{"formula": "gaseous Pt(CO)2(thf)⁺", "case": "doublet, cation of: dicarbonyl(tetrahydrofuran)platinum", "xc": "ωB97X-D3(BJ)", "Hirshfeld charge on the Pt atom [e]": 0.35, "least positive Hirshfeld charge on one carbonyl ligand [e]": 0.14, "most positive Hirshfeld charge on one carbonyl ligand [e]": 0.15, "Hirshfeld charge on the tetrahydrofuran ligand [e]": 0.36, "Hirshfeld spin population on the Pt atom": 0.71, "lowest Hirshfeld spin population on one carbonyl ligand": 0.10}